* TeO2F2 [No. 123]: HSE06 hybrid DFT computed direct gap E_g^dir 3.73 eV, computed band gap including spin-orbit coupling 2.15 eV, computed E_g^dir (with SOC) 3.73 eV
* lanthanum zinc germanide (La5ZnGe3) [No. 193]: r2SCAN meta-GGA local magnetic moment on Zn 0.04 μ_B, local magnetic moment on Ge -0.05 μ_B
* intermetallic V4Pt5Zn [No. 123]: r2SCAN meta-GGA (ρλ)_max (worst transport axis) 15.3 ×10⁻¹⁶ Ω m²
* silver copper iodide (Ag3CuI4) [No. 121]: r²SCAN+rVV10 hull distance 26 meV/atom, cohesive energy 2.66 eV atom⁻¹, D_calc 5.73 g/cm^3, formation energy E_f calculated with spin–orbit coupling (SOC) -0.209 eV atom⁻¹